HSE06+D3 predicts that an ultrathin sheet of ordered MoS1.5Se0.5 (Pmc21) (1L) has an energy of cleavage of 0.36 J m-2.